Calculated properties

At the DFT (r2SCAN) level, Zr migration by the vacancy mechanism in NbN (space group P-6m2) (on Nb's site, paired with a vacancy of Nb) (remark: not checked against measurements) shows a binding energy of the solute–vacancy pair (positive values mean binding) of 0.42 eV. According to RPBE on r2SCAN geometries, W diffusing by the vacancy mechanism in palladium silicide (space group P-62m) (substitutional on the Pd site, paired with V_Pd) (remark: not checked against measurements) has a binding energy of the solute–vacancy pair (positive values mean binding) of 0.14 eV. According to PBEsol on r2SCAN geometries, Al diffusing by the vacancy mechanism in zirconium disilicide (space group Cmcm) (replacing Si, paired with a vacancy on the Si sublattice, axis lengths c < a < b) (remark: not checked against measurements) has a binding energy of the solute–vacancy pair (positive values mean binding) of -0.08 eV. At the optB86b-vdW on r2SCAN geometries level, In diffusing by the vacancy mechanism in diniobium nitride (space group P-31m) (substitutional on the Nb site, paired with V_Nb) (remark: not checked against measurements) shows a binding energy of the solute–vacancy pair (positive values mean binding) of 0.38 eV. At the DFT (r2SCAN) level, Ga migration by the vacancy mechanism in ScAl (space group Pm-3m) (starting from Ga on Sc's site and a vacancy of Sc, whose lowest pair has Ga moved to Al's site) (remark: not checked against measurements; the host rearranges differently round the pair and the lone vacancy) shows a binding energy of the solute–vacancy pair (positive values mean binding) of 0.44 eV. According to DFT (r2SCAN), Si migration by the vacancy mechanism in V2N (space group P-31m) (on V's site, paired with a vacancy of V) (remark: not checked against measurements) has a binding energy of the solute–vacancy pair (positive values mean binding) of 0.66 eV.